orthorhombic CuZn5S5Cl in Pmc21 by r²SCAN+rVV10 → mean surface energy of the equilibrium shape 0.37 J/m², share of the equilibrium shape on its main form of face 63 %, flatness of the equilibrium shape 2.89, formation energy of a 5 nm particle -0.824 eV per atom